Calculated properties

the gas-phase dissociation SrF2⁺ → SrF + F⁺ by ωB97M-V//ωB97X-D3(BJ) (remark: not checked against measurements) -> dissociation energy at 0 K 12.99 eV
non-crystalline In–Ga–Zn oxide with [In]:[Ga]:[Zn] = 2:1:1, nearest metal to an H on metal at an O vacancy holding one H (charge -1; with two electrons trapped on metals) by HSE06 on r2SCAN geometries (remark: such values missed their lab check; a learned potential made the glass; most sites may ionize in a larger cell; some sites include a lasting rearrangement of the glass; most sites are probably less stable than at charge +1) -> site-averaged magnitude of the ⁶⁷Zn NMR quadrupolar coupling C_Q (6 such Zn sites) 17.1 MHz, lowest absolute value of C_Q(⁶⁷Zn) across 6 Zn-occupied sites 6.7 MHz, maximum absolute nuclear quadrupole coupling constant C_Q of zinc-67 among 6 sites where that atom is zinc 25.7 MHz, standard deviation (1σ) of the magnitude of the ⁶⁷Zn quadrupolar coupling constant C_Q over 6 Zn sites 6.3 MHz
gas-phase reaction NbOCl3 → NbCl3 + O by a collision-limit estimate on PBE0-D3(BJ) with Lindemann falloff (remark: not checked against measurements) -> log10(k_max / s⁻¹) at 300 °C in 100 Pa N2, with k_max an upper bound on the rate constant -46.7
Cu2O(100) surface bearing 5.6 bridging OH groups per nm², representing the native oxide of copper, MoCl5 adsorbed on a full inhibitor layer of acetic acid (bound by AcOH + OH* → C2H3O2* + H2O; 5.6 per nm²), less one molecule per cell,, 1.43 nm² periodic slab model by transition-state theory on r2SCAN+rVV10 (remark: not checked against measurements; with estimated vibrations) -> Arrhenius parameter E_a of molecular desorption at 400 °C 1.87 eV, log10(ν_des / s⁻¹) for desorption of the intact molecule at 400 °C 17.7, lg(k_des/s⁻¹), molecular desorption, T = 250 °C -0.4, lg(k_des/s⁻¹), molecular desorption, T = 400 °C 3.7, lg(k_des/s⁻¹), molecular desorption, T = 550 °C 6.2
SiH3(NiPr2) on the Ge(100)-(2×1):Cl surface, one Cl on every dimer atom, coverage 0.78 per nm², reacted: split into SiC6H16NCl (with Cl from the surface, unbound) and H (on Ge), 1 Si-H bond opened by ωB97M-V//r2SCAN+rVV10 (remark: not checked against measurements; other products may be lower) -> ΔE_ads, reactive, from the gas phase (exothermic < 0) -1.16 eV
α-Al2O3 [R-3c], Ba on Al's site, charge -1, Ba relaxed off the site, no free-carrier scattering, averaged over directions by HSE06 (partly with r2SCAN force constants) + T-matrix and Boltzmann transport (remark: the same calculation in r2SCAN missed its lab check on dopants that give free carriers; the defect's scattering is probably a little low) -> defect concentration giving Δκ_L/κ_L,0 = −10% at 300 K 1.5e+19 cm^-3, defect concentration giving Δκ_L/κ_L,0 = −50% at 300 K 2.5e+20 cm^-3
gaseous FeCl2(CO)2, name: dicarbonyldichloroiron by PBE0-D3(BJ)//ωB97X-D3(BJ) -> spin-state splitting E_triplet − E_quintet (no ZPE) 0.48 eV
CH3COOH + Si(OH)3(NHSiH3) = Si(OH)3(OC(O)(CH3)) + SiH3(NH2) (aqueous, forward reaction), 1 M in pure H2O, no dissociation, no explicit solvent waters by ωB97M-V/SMD//B3LYP-D4 (remark: checked against only a few measurements) -> Gibbs free energy of reaction at 25 °C -14.1 kJ/mol, reaction electronic energy -12.3 kJ/mol
gas-phase formation of RhH(CO)2 and SiCl(CH3)3 from RhCl(CO)2 and SiH(CH3)3 via ligand exchange by transition-state theory with Eckart tunneling on PW6B95-D3(BJ)//ωB97X-D3(BJ) (remark: not checked against measurements; overstated, as the saddle lies below the reactants) -> base-10 logarithm of the limiting high-pressure rate constant k_∞ in cm³ molecule⁻¹ s⁻¹ at 100 °C -9.6, base-10 logarithm of the limiting high-pressure rate constant k_∞ in cm³ molecule⁻¹ s⁻¹ at 200 °C -10.1, base-10 logarithm of the limiting high-pressure rate constant k_∞ in cm³ molecule⁻¹ s⁻¹ at 300 °C -10.9, base-10 logarithm of the limiting high-pressure rate constant k_∞ in cm³ molecule⁻¹ s⁻¹ at 400 °C -11.5
amorphous Ga-Zn-O with Ga:Zn = 1:5, O atom (bonded to 3 Zn; 2.98 Å from the defect) at an O vacancy (charge +2; the missing O was bonded to 4 Zn; nearest metals Zn at 2.1 Å, Zn at 2.3 Å, Zn at 2.3 Å, Zn at 2.4 Å and Zn at 2.9 Å) by r2SCAN (remark: not checked against measurements; a learned potential made the glass; without the cell's charged background, about 0.2 eV higher per unit of positive charge; with the core hole its sign may differ) -> initial-state contribution to the O 1s binding energy shift from the average over O atoms in the defect-free film -0.13 eV, initial-state O 1s core-level binding energy shift relative to the same atom in the defect-free structure 0.08 eV
AlCl2F(a) → AlClF(a) + Cl(a) on the Al-terminated (110) face of Al3Ti by harmonic transition-state theory on RPBE//rev-vdW-DF2 -> log10(k_f/s⁻¹) at 200 °C 9.8, log10(k_f/s⁻¹) at 300 °C 10.3, log10(k_f/s⁻¹) at 400 °C 10.7, log10 of the reverse rate constant in s⁻¹ at 300 °C, per site at unit coverages 11.7, log10 of the reaction probability per gas-surface collision at 300 °C 0.0
gas-phase dissociation Zr(NH2)2(NMe2)⁺ → Zr(NH2)(NMe2) + NH2⁺ by ωB97M-V//ωB97X-D3(BJ) (remark: not checked against measurements; a ground state's spin is unsure; spin-contaminated) -> dissociation energy at 0 K 10.09 eV
the gas-phase dissociative ionization e⁻ + ZnMe2 → ZnMe⁺ + CH3 + 2 e⁻ by ωB97M-V//ωB97X-D3(BJ) (remark: not checked against measurements) -> thermochemical threshold E_th(0 K) 10.43 eV
amorphous SiO2 dried to 1.4 free OH per nm², with strained Si atoms exposed, reaction O-H* + B2H6 → O-B2H5* + H2, 1.45 nm² periodic slab model by r2SCAN+rVV10 (remark: one patch of a glass that a learned potential made; other bonds change too; the slab has a lower form) -> B-O distance of the bond formed in the reaction, in the product geometry 1.53 angstrom
Mg solute at the Σ9(221)[1-10] STGB in bcc Mo, substitutional at a Mo site 2.3 Å from the GB plane, one solute per 0.89 nm² by r2SCAN (remark: this method missed its lab check) -> E_seg relative to a substitutional site in bulk Mo (negative if bound) -0.45 eV
tetragonal (P42/nmc) ZrO2, clamped to the polar phase's (111) plane at +2% biaxial strain, in its own lowest orientation by HSE06 on r2SCAN+rVV10 geometries (remark: not checked against measurements) -> highest occupied state relative to that of the polar Pca2_1 film (anion alignment) -0.21 eV, conduction band minimum relative to that of the polar Pca21 film (aligned at the anions) -0.03 eV
a free-standing (001) film of 7 cation layers cut from α-PbO2-type (Pbcn) SnO2, indexed on a 4.7 × 5.7 × 5.2 Å cell, bare by one-shot HSE06 on r2SCAN+rVV10 orbitals and geometries (remark: not checked against measurements; a one-shot gap may be too wide; the k-mesh can miss a band edge) -> electron affinity measured from the bulk E_C to the mean of the two surface vacuum levels 6.07 eV
the reaction Ru(acac)2(CO)2* → Ru(acac)(CO)2* + acac* on Ru(0001) precovered with 7.5 H per nm², 1.59 nm² cell, acac: acetylacetonate by harmonic transition-state theory on optB88-vdW//rev-vdW-DF2 (remark: the same calculation in rev-vdW-DF2 missed its lab check on clean surfaces' barriers; the saddle is mainly another motion than the bond's breaking; may be too fast, as any rise to the separated fragments isn't counted) -> log10(k_f/s⁻¹) at 200 °C 5.8, log10(k_f/s⁻¹) at 300 °C 7.2, log10(k_f/s⁻¹) at 400 °C 8.1
O vacancy filled by one H in amorphous InGaZnO4, H bound to Zn/In at 1.80/1.92 Å, q = +1, no O closer to H than the one at 2.60 Å by r2SCAN (remark: a learned potential made the glass; this method's wavenumbers just missed their lab check) -> highest hydrogen mode frequency, harmonic 1320 1/cm, Bader atomic charge of H -0.47 e
Ir(111)-(2×2) with 0.25 ML of O in fcc sites, Br atom (bonded to 2 Ir of the surface; accepting an H bond from O) of reacted HBr (split into Br (on Ir) and H (on O)), at a coverage of 0.98/nm² by RPBE ΔSCF on r2SCAN+rVV10 geometries (remark: other products may be lower) -> Br 3d5/2 binding energy (referenced to the Fermi level, calibrated to one measured line) 68.83 eV
gas-phase reaction Ti(CH3)Cl3 → Ti(CH3)Cl2 + Cl by a collision-limit estimate on CCSD(T)//PBE0-D3(BJ) with Lindemann falloff (remark: not checked against measurements) -> log10(k_max / s⁻¹) at 300 °C in 100 Pa N2, with k_max an upper bound on the rate constant -20.1
GaAs (F-43m) with Te on 3.12% of the As sites (6.9×10²⁰ cm⁻³), periodic array of neutral dopants, at the undoped r2SCAN lattice, no spin-orbit coupling by LAK on r2SCAN geometries (remark: the same calculation in HSE06 missed its lab check) -> calculated electron-induced band gap change in the pristine host (jellium model, equal carrier density) -0.007 eV
clean RuAl(110) surface after uptake of 16.0 Br atoms/nm², reaction Br(g) → Br(surface), in-plane supercell area: 1.00 nm2 by rev-vdW-DF2//r2SCAN+rVV10 (remark: r2SCAN+rVV10 missed its lab check; a rebuilt layer, which a real surface needn't reach; r2SCAN+rVV10's magnetism here may be an artefact) -> mean energy change of the reaction on going from zero to this coverage -2.56 eV
TaSi2 [P6222], interstitial F by RPBE (remark: not checked against measurements) -> formation energy relative to the most stable F site in the extreme Ta-rich limit, where a native defect has zero formation energy 1.86 eV, formation energy relative to the most stable F site in the extreme Si-rich limit, where a native defect has zero formation energy 2.33 eV, formation energy relative to the most stable F site, at the midpoint of the chemical potential range 0.92 eV